Crystal & System & Method & Remark & Result \\
\hline
Zn-site-doped ZnO (P63mc, [Y]/([Y]+[Zn]) = 6.25%, N_Y = 2.6×10²¹ cm⁻³) & periodic dopants in charge state q = 0, undoped lattice parameters from r2SCAN, w/o SOC & HSE06 on r2SCAN geometries & this method missed its lab check & computed electron-induced band gap change in the pristine host (jellium model, equal carrier density) -0.273 eV; increase in the optical gap ΔE$_g$,opt (undoped host, equal electron density in jellium) 1.819 eV; electron optical effective mass (undoped host, same electron concentration, jellium background) 0.531 m_0; unscreened ω$_p$ of the jellium-compensated pristine host at equal electron concentration 2.62 eV \\
2H-MoSe$_2$ & interstitial boron & DD-RSH-CAM & a lower state may be missing; this method missed its lab check on levels & luminescence band width at 300 K for capture of a hole by the defect with charge -1 0.35 eV \\